Crystal	Case	Method	Remark	Dissociation energy (T = 0 K) [eV]
Cl loss from FeCl(CO)⁺ to give Fe(CO)⁺ in the gas phase	-	ωB97M-V//ωB97X-D3(BJ)	not checked against measurements	3.27
gas-phase release of a singly charged chlorine cation from ZrCl4⁺ to form ZrCl3	-	ωB97M-V//ωB97X-D3(BJ)	not checked against measurements	6.54
Cl loss from ClCN⁺ to give CN⁺ in the gas phase	parent molecule: cyanogen chloride	ωB97M-V//ωB97X-D3(BJ)	not checked against measurements	6.37
removal of one neutral iodine atom from a free, rearranged RuI2(CO)4⁺ ion to leave RuI(CO)4⁺	-	ωB97M-V//ωB97X-D3(BJ)	not checked against measurements; includes a large, rough spin-orbit shift	1.59
gas-phase dissociation RhCp(CO)(py)⁺ → Rh(CO)(py)⁺ + Cp	py: pyridine	ωB97M-V//ωB97X-D3(BJ)	not checked against measurements; a ground state's spin is unsure	3.45
unimolecular decomposition Si2F6⁻ → F⁻ + SiF3SiF2 in vacuum	parent molecule: hexafluorodisilane	ωB97M-V//ωB97X-D3(BJ)	not checked against measurements	4.09
the gas-phase dissociation BeCl⁺ → Be + Cl⁺	-	ωB97M-V//ωB97X-D3(BJ)	not checked against measurements	8.34
gas-phase dissociation Ru(allyl)I(CO)⁺ → Ru(allyl)I⁺ + CO	-	ωB97M-V//ωB97X-D3(BJ)	not checked against measurements; far from the other functionals; a ground state's spin is unsure	1.63
F loss from HfF2(OH)2⁺ to give HfF(OH)2⁺ in the gas phase	-	ωB97M-V//ωB97X-D3(BJ)	not checked against measurements	2.38
gas-phase dissociation Zn(EtCp)⁺ → Zn + EtCp⁺	-	ωB97M-V//ωB97X-D3(BJ)	not checked against measurements; a ground state's spin is unsure	1.19
unimolecular decomposition CoOCl⁻ → O⁻ + CoCl in vacuum	-	ωB97M-V//ωB97X-D3(BJ)	not checked against measurements; unsure, as CCSD(T) disagrees	5.33
gas-phase dissociation Se(OMe)2⁻ → Se(OMe)⁻ + OCH3	-	ωB97M-V//ωB97X-D3(BJ)	not checked against measurements	1.30
gas-phase dissociation c-C4H8⁺ → C4H7⁺ (SMILES [CH]1CCC1) + H	parent molecule: cyclobutane	ωB97M-V//ωB97X-D3(BJ)	not checked against measurements	1.45
H loss from BH3(OH2)⁺ to give BH2(OH2)⁺ in the gas phase	-	ωB97M-V//ωB97X-D3(BJ)	not checked against measurements	0.49
removal of one neutral oxygen atom from a free, rearranged TeO2Cl⁺ ion to leave TeOCl⁺	-	ωB97M-V//ωB97X-D3(BJ)	not checked against measurements	2.08
dissociation of IrCl3(OH)⁺ into IrCl3 and OH⁺ in the gas phase	-	ωB97M-V//ωB97X-D3(BJ)	not checked against measurements	5.95